Computed values

1. Ru$_{2}$B$_{3}$ (P6$_{3}$/mmc), Cl replacing B (6-fold site), 1/24 substitution: HSE06 average DOS within approximately ±0.4 eV of the Fermi level 0.209 states/eV per atom